First-principles data

1. monoclinic ordered Hf0.5Zr0.5S2 [C2/m]: rev-vdW-DF2 average volume per atom 22.3 Å³/atom
2. rhombohedral AlInO3 [R32]: PBE shear modulus (VRH average) 84.44 GPa, VRH Young's modulus 220.2 GPa, C11 331.2 GPa, C12 157.4 GPa, C13 108.8 GPa, C33 285.2 GPa
3. CdO [F-43m], (110) surface, 9.0 Å film: PBEsol ionization potential 5.76 eV
4. hexagonal MnLiF3 [P6322], neutral Cu_i center, 30-atom supercell: PBE (remark: not the ground state) calculated largest eigenvalue gap in the neighborhood of the Fermi level 1.120 eV, calculated gap between the highest occupied and lowest unoccupied levels 0.000 eV
5. fluorite CaF2, (1 1 1) slab, 9.2 Å slab: LDA ionization potential 8.42 eV; vs lab value: CaF2 (Fm-3m): ionisation energy = 11.96 eV (printed as work function, Fermi energy plus half the gap)
6. orthorhombic ZrHfN [Cmmm], (1 0 0) slab, 11.2 Å slab: SevenNet-0 (machine-learned potential) surface formation energy 1.63 J/m^2
7. tetragonal BiThSe [P4/nmm], (1 0 0) slab, 10.8 Å slab: MACE-MPA-0 (machine-learned potential) surface formation energy 0.47 J/m^2
8. GeSi4C4Sn [Cm], neutral Ge-on-C antisite (site 3 of 4), 30-atom cell: PBE+D3(BJ) density of states N(E) averaged over approximately EF ± 0.4 eV 0.150 states/eV per atom
9. rhombohedral ordered In0.5Ga0.5S0.5Se0.5 [R3m], isolated sheet, 1-layer-thick film: PBE+D3(BJ) calculated band gap 1.30 eV
10. SnGe3N2Br2, sheet: PBE alloy formation energy referenced to the corresponding Sn2NBr and Ge2NBr sheets 13.53 meV/atom
11. hexagonal BN [P-6m2], Sn_B center (site 1 of 2), 1 of 18 replaced: LDA total magnetization of the cell 0.999 Bohr magnetons, maximum site-projected spin moment 0.227 Bohr magnetons
12. HfTiO4 [I-4m2]: HSE06 calculated band gap 3.72 eV; vs lab value: HfTiO4 (orthorhombic, Pbcn): optical gap = 3.42 eV (film, as deposited, indirect allowed transition, XPS Hf:Ti 0.48:0.52, optical absorption)
13. orthorhombic ordered Ge0.5Si0.5O2 [Cmmm], (1 0 0) slab, 6.1 Å slab: r2SCAN calculated smallest direct gap 4.127 eV
14. GaSe, Br_Se center in a sheet, 1 of 18 replaced: PBE (remark: doubtful) total magnetization of the cell 0.463 Bohr magnetons, maximum site-projected spin moment 0.014 Bohr magnetons
15. trigonal Sn3RbCs2I9 [P-3m1]: PET-OMAD-S (machine-learned potential) ω_max(Γ) of the simulation cell 130.2 1/cm
16. orthorhombic ordered MgSe0.5Te0.5 [Pmn21]: PET-MAD-S 1.6 (machine-learned potential) E_f -1.26 eV per atom